Formula & Symmetry & Functional & Result \\
\hline
rhombohedral Cd$_{4}$ZnS$_{5}$ & R3m & r2SCAN+rVV10, without spin-orbit coupling, at 300 K & electron effective mass for density of states calculations 0.16 m₀; DOS effective mass m$_{d}$* for holes 1.85 m₀ \\
orthorhombic Sr$_{3}$InP$_{3}$ & Pnma & r2SCAN+rVV10 & electron effective mass for density of states calculations 0.61 m₀; DOS effective mass m$_{d}$* for holes 0.83 m₀; minimum interband spacing to the next-higher band over near-edge electron states 0.00 eV; electron effective mass in the lightest direction 0.16 m₀; heaviest principal electron mass 2.17 m₀; abs(E$_{c}$↑ − E$_{c}$↓) 0.00 eV \\
benjaminite (Ag$_{3}$Bi$_{7}$S$_{12}$) & - & r2SCAN+rVV10, without spin-orbit coupling, at 300 K & electron effective mass for density of states calculations 0.50 m₀; DOS effective mass m$_{d}$* for holes 0.61 m₀ \\
rhombohedral GaS & R-3m & a calculation of effective masses (r2SCAN on HSE06+D3's structure, without spin-orbit coupling) & electron effective mass for density of states calculations 1.46 m₀; DOS effective mass m$_{d}$* for holes 0.88 m₀; average hole effective mass 0.47 m₀; minimum interband spacing to the next-higher band over near-edge electron states 0.74 eV; electron effective mass in the lightest direction 0.40 m₀; heaviest principal electron mass 0.55 m₀ \\
tetragonal Cu$_{9}$In$_{11}$Se$_{20}$ & I-4 & r2SCAN+rVV10 & electron effective mass for density of states calculations 2.67 m₀; DOS effective mass m$_{d}$* for holes 2.90 m₀; minimum interband spacing to the next-higher band over near-edge electron states 0.23 eV; electron effective mass in the lightest direction 0.98 m₀; heaviest principal electron mass 1.08 m₀; abs(E$_{c}$↑ − E$_{c}$↓) 0.00 eV \\
orthorhombic Hf(CN$_{2}$)$_{2}$ & Pbcn & a calculation of effective masses (r2SCAN on HSE06's structure, without spin-orbit coupling) & electron effective mass for density of states calculations 1.02 m₀; DOS effective mass m$_{d}$* for holes 1.64 m₀; average hole effective mass 1.22 m₀; minimum interband spacing to the next-higher band over near-edge electron states 0.17 eV; electron effective mass in the lightest direction 0.56 m₀; heaviest principal electron mass 2.29 m₀ \\
monoclinic TiW$_{2}$O$_{8}$ & C2/c & DFT-r2SCAN & electron effective mass for density of states calculations 3.26 m₀; DOS effective mass m$_{d}$* for holes 4.33 m₀; minimum interband spacing to the next-higher band over near-edge electron states 0.09 eV; electron effective mass in the lightest direction 1.26 m₀; heaviest principal electron mass 4.54 m₀; abs(E$_{c}$↑ − E$_{c}$↓) 0.00 eV \\
monoclinic K$_{2}$Nb$_{3}$Br$_{9}$ & C2/m & a calculation of effective masses (r2SCAN on HSE06's structure, without spin-orbit coupling) & electron effective mass for density of states calculations 10.53 m₀; DOS effective mass m$_{d}$* for holes 7.00 m₀; average hole effective mass 9.66 m₀; minimum interband spacing to the next-higher band over near-edge electron states 0.00 eV; electron effective mass in the lightest direction 13.51 m₀; heaviest principal electron mass 23.88 m₀ \\
BaIn4Te7 & Pmn21 & r2SCAN+rVV10, without spin-orbit coupling, at 300 K & electron effective mass for density of states calculations 0.78 m₀; DOS effective mass m$_{d}$* for holes 1.57 m₀ \\
In2S5 & C2/c & a calculation of effective masses (r2SCAN on HSE06+D3's structure, without spin-orbit coupling) & electron effective mass for density of states calculations 0.39 m₀; DOS effective mass m$_{d}$* for holes 1.82 m₀; average hole effective mass 1.95 m₀; minimum interband spacing to the next-higher band over near-edge electron states 0.00 eV; electron effective mass in the lightest direction 0.32 m₀; heaviest principal electron mass 0.49 m₀ \\
orthorhombic SrTi$_{4}$O$_{9}$ & Pmmn & DFT-r2SCAN & electron effective mass for density of states calculations 8.04 m₀; DOS effective mass m$_{d}$* for holes 11.64 m₀; minimum interband spacing to the next-higher band over near-edge electron states 0.00 eV; electron effective mass in the lightest direction 1.42 m₀; heaviest principal electron mass 39.03 m₀; abs(E$_{c}$↑ − E$_{c}$↓) 0.00 eV \\
tetragonal Ga$_{2}$GeTe & I-42d & a calculation of effective masses (r2SCAN on HSE06's structure, without spin-orbit coupling) & electron effective mass for density of states calculations 0.04 m₀; DOS effective mass m$_{d}$* for holes 0.90 m₀; average hole effective mass 0.33 m₀; minimum interband spacing to the next-higher band over near-edge electron states 0.63 eV; electron effective mass in the lightest direction 0.05 m₀; heaviest principal electron mass 0.05 m₀ \\